Calculated properties

Formula & Symmetry & Functional & Remark & Result \\
\hline
Cu$_3$VTe$_2$S$_2$ & Cmm2, No. 35 & DFT (r2SCAN) & - & rms displacement at 298 K (Te, a) 0.089 Å; rms displacement at 298 K (Te, b) 0.106 Å; rms displacement at 298 K (Te, c) 0.102 Å; rms displacement at 298 K (S, a) 0.100 Å; rms displacement at 298 K (S, b) 0.095 Å; rms displacement at 298 K (S, c) 0.101 Å \\
NiSnO$_3$ & R3c, No. 161 & r²SCAN+U and HSE06 & - & highest polar longitudinal frequency 700 cm-1 \\
Ni$_2$AuSn$_4$ & R$\bar{3}$m, No. 166 & DFT (r2SCAN) & - & rms displacement along one axis at 298 K (Ni) 0.087 Å; rms displacement along one axis at 298 K (Au) 0.095 Å; rms displacement along one axis at 298 K (Sn) 0.085 Å \\
BaMg2(PO4)2 & P-3 & DFT (r2SCAN) & has imaginary modes & most imaginary phonon frequency -33 cm-1; highest phonon frequency 1258 cm-1; highest longitudinal phonon frequency at gamma 1258 cm-1 \\